{"compound": "added chlorine atom in amorphous Ru80P20", "system": "averaged over cells, 50% occupancy of the most stable site in equilibrium with ideal Cl2 gas", "method": "PBEsol on rescaled r²SCAN geometries", "remark": "not checked against measurements; a most stable site has a host atom moved to another place, and a lower one may have been missed; a site's energy may be too low, if the glass itself settled; a learned potential made the glass", "log10 gas pressure (bar, 25 °C)": 59.2, "log10 gas pressure (bar, 100 °C)": 49.2, "log10 gas pressure (bar, 400 °C)": 31.3}